{"formula": "Fe2Pt", "sg": "I41/amd", "xc": "r2SCAN meta-GGA", "net magnetic moment [μB/atom]": 2.13}
{"formula": "Y2RuIr3Si4", "sg": "P-4m2, #115", "case": "substitutional Ge impurity at the Si site (site 2 of 3), 1 in 16", "xc": "r2SCAN meta-GGA", "density of states within about 0.4 eV of the Fermi level [states/eV per atom]": 0.462}
{"formula": "ordered Mg1.5Zn1.5La", "sg": "R3m, #160", "case": "(11-20)-oriented surface, 5.0 Å film", "xc": "WC", "work function [eV]": 2.67}
{"formula": "HfSnS4", "sg": "P-3m1, #164", "case": "neutral vacancy on the Hf sublattice, 36-atom cell, from the pure elements", "xc": "MS1", "remark": "doubtful: it includes the strain energy of another functional's geometry", "formation energy [eV]": 7.06}